DFT results

We ran DFT (r2SCAN) on P_i migration in tungsten carbide (WC) (P-6m2) (at rest P takes a site of C and pushes that atom out, at the highest saddle for diffusion in three dimensions, P next to 2 C and 3 W, host W displaced off the lattice sites) and found that its shortest P-C distance is 1.72 Å, its shortest P-W distance is 2.06 Å and its distance of P from the nearest ideal W site (a vacated one) is 1.11 Å.